DFT (r2SCAN) run on Fe3CoRh4 (space group P4/mmm, no. 123) finished: G-modulus = 99 GPa, E-modulus = 257 GPa
DFT (r2SCAN) run on Fe3Ni4Sb4 (space group P-43m, no. 215) finished: G-modulus = 45 GPa, E-modulus = 119 GPa
DFT (r2SCAN) run on Cs2Pd9Pt6Te30 (space group P-31m) finished: G-modulus = 23 GPa, E-modulus = 60 GPa
DFT (r2SCAN) run on Pd6Se (space group P4/mmm, no. 123) finished: G-modulus = 43 GPa, E-modulus = 117 GPa
DFT (r2SCAN) run on LiAlSi2N4 (space group Pmn21, no. 31) finished: G-modulus = 127 GPa, E-modulus = 313 GPa
r2SCAN+rVV10 run on Cs3TlCl4 (space group P4/mmm, no. 123) finished: G-modulus = 13 GPa, E-modulus = 33 GPa
DFT (r2SCAN) run on RbAsSe2 (space group P21/c, no. 14) finished: G-modulus = 7 GPa, E-modulus = 18 GPa
r2SCAN+rVV10 run on Hg3Bi4Sb2 (space group P-1, no. 2) finished: G-modulus = 10 GPa, E-modulus = 27 GPa
DFT (r2SCAN) run on Ca3MgSnTe5 (space group R3m, no. 160) finished: G-modulus = 26 GPa, E-modulus = 64 GPa
DFT (PBEsol) run on Li6BaCd2O6 (space group R-3, no. 148) finished: G-modulus = 46 GPa, E-modulus = 118 GPa
DFT (r2SCAN) run on Hf2TiMo3C6 (space group P63/mcm) finished: G-modulus = 210 GPa, E-modulus = 514 GPa
r2SCAN+D4 run on YGaI (space group P-3m1, no. 164) finished: G-modulus = 18.9 GPa, E-modulus = 46.9 GPa
r2SCAN+rVV10 run on Rb2PdAu2 (space group Cmce, no. 64) finished: G-modulus = 17 GPa, E-modulus = 46 GPa
DFT (r2SCAN) run on Li3AgAu2Ga6O12 (space group P-31m, no. 162) finished: G-modulus = 66 GPa, E-modulus = 172 GPa
r2SCAN+rVV10 run on CsBiO2 (space group C2/c, no. 15) finished: G-modulus = 14 GPa, E-modulus = 35 GPa
DFT (r2SCAN) run on CaTa3Ru4 (space group Im-3m, no. 229) finished: G-modulus = 97 GPa, E-modulus = 256 GPa
DFT (r2SCAN) run on La4Be61Si6 (space group P321, no. 150) finished: G-modulus = 111 GPa, E-modulus = 249 GPa
r2SCAN+rVV10 run on Sr2IrSi (space group R3m, no. 160) finished: G-modulus = 11 GPa, E-modulus = 30 GPa
DFT (r2SCAN) run on NaYIr4Si4 (space group P4/mmm, no. 123) finished: G-modulus = 92 GPa, E-modulus = 231 GPa
DFT (r2SCAN) run on Nb4PtZn2 (space group Cmmm, no. 65) finished: G-modulus = 96 GPa, E-modulus = 247 GPa
r2SCAN+U run on double perovskite Sr2NiIrO6 (space group P21/c, no. 14) finished: G-modulus = 62 GPa, E-modulus = 164 GPa
DFT (r2SCAN) run on LaCuMgS3 (space group Cmcm, no. 63) finished: G-modulus = 36 GPa, E-modulus = 94 GPa
r2SCAN+rVV10 run on BaSr2La2YTe6 (space group R-3m, no. 166) finished: G-modulus = 25 GPa, E-modulus = 64 GPa
DFT (r2SCAN) run on Hf4TlInPbB2N (space group R3m, no. 160) finished: G-modulus = 76 GPa, E-modulus = 185 GPa
r2SCAN+rVV10 run on Zn3As2S2 (space group I41/amd, no. 141) finished: G-modulus = 29 GPa, E-modulus = 76 GPa
DFT (r2SCAN) run on Na3Mg2TaO6 (space group C2/m, no. 12) finished: G-modulus = 79 GPa, E-modulus = 192 GPa
r2SCAN+rVV10 run on InGaTe2 (space group P63mc) finished: G-modulus = 15 GPa, E-modulus = 37 GPa
DFT (r2SCAN) run on Nb12InPbSi4C6 (space group P-6, no. 174) finished: G-modulus = 95 GPa, E-modulus = 244 GPa
r2SCAN+rVV10 run on SrS2 (space group Pa-3, no. 205) finished: G-modulus = 10 GPa, E-modulus = 28 GPa
DFT (r2SCAN) run on Zn2Be2SeS3 (space group Pmn21, no. 31) finished: G-modulus = 46 GPa, E-modulus = 117 GPa
r2SCAN+D4 run on Ra5Hg3Sb (space group I4/mmm, no. 139) finished: G-modulus = 11 GPa, E-modulus = 28 GPa
DFT (r2SCAN) run on Hf2TaSi2 (space group P4/mbm, no. 127) finished: G-modulus = 122 GPa, E-modulus = 297 GPa